PBEsol gives a neutral Al-on-P antisite (site 1 of 8) in Ga7AlP8 (space group P3m1) (48-atom cell, from the pure elements) a formation energy E_f of 3.0 eV.